Simulation summary

Calculations on the reaction O-H* + MoO2Cl2 → O-MoO2Cl* + HCl at a full inhibitor layer of (dimethylamino)trimethylsilane (bound by SiMe3(NMe2) + H* → SiC3H9* + C2H7N; 0.7 per nm²) on methylated a-SiO2 slab modeling SiOCH, bearing 2.8 Si-CH3 groups and 1.4 OH groups per nm² (1.45 nm² cell) with r²SCAN+rVV10 (remark: one patch of a glass that a learned potential made; the slab may have a lower form) yield a transition-state Bader charge of the reacting O atom of -1.43 e, a transition-state Bader charge of the reacting H atom of 0.50 e, a transition-state Bader charge of the reacting Mo atom of 2.55 e and a transition-state Bader charge of the reacting Cl atom of -0.52 e.
Calculations on the reaction O-H* + HfCl4 → O-HfCl3* + HCl at a full inhibitor layer of 2,2,6,6-tetramethyl-3,5-heptanedione (enol) (bound by Hthd + OH* → C11H19O2* + H2O; 1.7 per nm²), less one molecule per cell, on amorphous HfO2 surface with an OH density of 6.7 nm⁻² (1.19 nm² cell) with r²SCAN+rVV10 (remark: an unconfirmed saddle; one patch of a glass that a learned potential made) yield a transition-state Bader charge of the reacting O atom of -1.33 e, a transition-state Bader charge of the reacting H atom of 0.37 e, a transition-state Bader charge of the reacting Hf atom of 2.58 e and a transition-state Bader charge of the reacting Cl atom of -0.38 e.
Calculations on the reaction O-H* + HfCpCl3 → O-Hf(C5H5)Cl2* + HCl (HfCpCl3 = trichloro(cyclopentadienyl)hafnium) on amorphous Al2O3 surface with an OH density of 7.2 nm⁻² (1.11 nm² cell) with r²SCAN+rVV10 (remark: one patch of a glass that a learned potential made; other bonds change too; the slab has a lower form) yield a transition-state Bader charge of the reacting O atom of -1.40 e, a transition-state Bader charge of the reacting H atom of 0.50 e, a transition-state Bader charge of the reacting Hf atom of 2.42 e and a transition-state Bader charge of the reacting Cl atom of -0.62 e.
With r²SCAN+rVV10, we obtain for the reaction O-[C3H9Si]* + HfCl4 → O-HfCl3* + [C3H9Si]Cl at a full inhibitor layer of (dimethylamino)trimethylsilane (bound by SiMe3(NMe2) + H* → SiC3H9* + C2H7N; 2.7 per nm²), less one molecule per cell, on OH-terminated a-MoO3 (4.1 OH/nm²) as a model for molybdenum native oxide (1.46 nm² cell) (remark: one patch of a glass that a learned potential made) a transition-state Bader charge of the reacting O atom of -1.20 e, a transition-state Bader charge of the reacting Si atom of 2.87 e, a transition-state Bader charge of the reacting Hf atom of 2.49 e and a transition-state Bader charge of the reacting Cl atom of -0.69 e.
Calculations on the reaction O-H* + Zr(NMe2)4 → O-Zr(NMe2)3* + HNMe2 (Zr(NMe2)4 = tetrakis(dimethylamido)zirconium) at a full inhibitor layer of (dimethylamino)trimethylsilane (bound by SiMe3(NMe2) + H* → SiC3H9* + C2H7N; 3.0 per nm²), less one molecule per cell, on hydroxylated monoclinic ZrO2 (-111) surface with a bridging OH density of 4.5 nm⁻² (1.33 nm² cell) with r²SCAN+rVV10 (remark: an unconfirmed saddle) yield a transition-state Bader charge of the reacting O atom of -1.29 e, a transition-state Bader charge of the reacting H atom of 0.57 e, a transition-state Bader charge of the reacting Zr atom of 2.40 e and a transition-state Bader charge of the reacting N atom of -1.25 e.
Calculations on the etch step *ZnF + HF(g) → *ZnF-F + H (on 1 O) (HF splitting its H-F bond) on fluorinated wurtzite ZnO(0001), with 5.6 bridging F per nm² (at a site with one O that starts bonded to Zn at 1.93, Zn at 1.93, Zn at 1.93 and Zn at 1.98 Å, 1.08 nm² cell) with r²SCAN+rVV10 (remark: the polar slab has an unscreened field; charges from the smooth valence density) yield a transition-state Bader charge q of the reacting oxygen atom of -1.29 e, a transition-state Bader charge q of the reacting zinc atom of 1.31 e, a transition-state Bader charge q of the reacting fluorine atom of -0.76 e and a transition-state Bader charge q of the reacting hydrogen atom of 0.65 e.
Calculations on the reaction [C4H10O3Si]H* + HfCp(NMe2)3 → [C4H10O3Si]Hf(C5H5)(NMe2)2* + HNMe2 (HfCp(NMe2)3 = (cyclopentadienyl)tris(dimethylamido)hafnium) at a full inhibitor layer of butyltrihydroxysilane (bound by Si(nBu)(OH)3 + NH2* → SiC4H11O3* + NH3; 3.4 per nm²) on amorphous Si3N4 with 4.3 NH2 and 4.3 NH per 100 Å² of surface (1.16 nm² cell) with r²SCAN+rVV10 (remark: an unconfirmed saddle; one patch of a glass that a learned potential made; the slab has a lower form) yield a transition-state Bader charge of the reacting O atom of -1.56 e, a transition-state Bader charge of the reacting H atom of 0.55 e, a transition-state Bader charge of the reacting Hf atom of 2.37 e and a transition-state Bader charge of the reacting N atom of -1.27 e.
With r²SCAN+rVV10, we obtain for the reaction [C5H6O2]H* + HfCl4 → [C5H6O2]HfCl3* + HCl at a full inhibitor layer of acetylacetone (enol) (bound by Hacac → C5H7O2* + ½ H2; 2.4 per nm²) on bare Pt(111) slab (1.67 nm² cell) a transition-state Bader charge of the reacting O atom of -1.25 e, a transition-state Bader charge of the reacting H atom of 0.47 e, a transition-state Bader charge of the reacting Hf atom of 2.54 e and a transition-state Bader charge of the reacting Cl atom of -0.50 e.
Calculations on the reaction O-H* + Ru(tmm)(CO)3 → O-Ru(CO)3(tmm·H)* (Ru(tmm)(CO)3 = tricarbonyl(trimethylenemethane)ruthenium) at a full inhibitor layer of 3-hexyne (bound by hexyne + H* → C6H11*; 2.8 per nm²) on model native oxide of Cu: Cu2O(100), bridging OH coverage 5.6 per nm² (1.43 nm² cell) with r²SCAN+rVV10 yield a transition-state Bader charge of the reacting O atom of -1.14 e, a transition-state Bader charge of the reacting H atom of 0.43 e, a transition-state Bader charge of the reacting Ru atom of 1.04 e and a transition-state Bader charge of the reacting C atom of -0.20 e.
Calculations on the reaction MoO2Cl2 → MoOCl2* + O* at a full inhibitor layer of trichloro(propyl)silane (bound by Si(nPr)Cl3 → SiC3H7* + 3 Cl*; 2.0 per nm²) on bare Mo(110) slab (1.54 nm² cell) with r²SCAN+rVV10 (remark: the inhibitors move aside, over an unknown barrier) yield a transition-state Bader charge of the reacting O atom of -1.11 e.
With r²SCAN+rVV10, we obtain for the reaction O-H* + TiCl4 → O-TiCl3* + HCl (first ligand exchange) on amorphous Ta2O5 surface with an OH density of 4.7 nm⁻² (1.27 nm² cell) (remark: one patch of a glass that a learned potential made) a transition-state Bader charge of the reacting O atom of -1.19 e, a transition-state Bader charge of the reacting H atom of 0.57 e, a transition-state Bader charge of the reacting Ti atom of 2.11 e and a transition-state Bader charge of the reacting Cl atom of -0.69 e.
With r²SCAN+rVV10, we obtain for the reaction O-H* + Hf(NMe2)4 → O-Hf(NMe2)3* + HNMe2 (Hf(NMe2)4 = tetrakis(dimethylamido)hafnium) at a full inhibitor layer of (dimethylamino)trimethylsilane (bound by SiMe3(NMe2) + H* → SiC3H9* + C2H7N; 3.4 per nm²), less one molecule per cell, on amorphous InGaZnO4 surface with an OH density of 6.9 nm⁻² (1.16 nm² cell) (remark: one patch of a glass that a learned potential made; the slab has a lower form) a transition-state Bader charge of the reacting O atom of -1.30 e, a transition-state Bader charge of the reacting H atom of 0.53 e, a transition-state Bader charge of the reacting Hf atom of 2.49 e and a transition-state Bader charge of the reacting N atom of -1.27 e.